{"formula": "gaseous ReO2Me", "case": "name: methyldioxorhenium", "xc": "ωB97M-V//ωB97X-D3(BJ)", "Re 5d character of the excess-electron orbital in the relaxed anion [%]": 65, "Re 6s character of the excess-electron orbital in the relaxed anion [%]": 29, "O 2p character of the excess-electron orbital in the relaxed anion [%]": 4, "RMS radius of the excess-electron orbital in the relaxed anion [Å]": 1.5}
{"formula": "gaseous ReO3", "case": "name: rhenium trioxide", "xc": "ωB97M-V//ωB97X-D3(BJ)", "Re 5d character of the excess-electron orbital in the relaxed anion [%]": 60, "Re 6s character of the excess-electron orbital in the relaxed anion [%]": 32, "O 2p character of the excess-electron orbital in the relaxed anion [%]": 7, "RMS radius of the excess-electron orbital in the relaxed anion [Å]": 1.4}
{"formula": "gaseous ReO(NH2)", "case": "name: amidooxorhenium", "xc": "ωB97M-V//ωB97X-D3(BJ)", "remark": "a ground state's spin is unsure", "Re 5d character of the excess-electron orbital in the relaxed anion [%]": 97, "RMS radius of the excess-electron orbital in the relaxed anion [Å]": 1.3}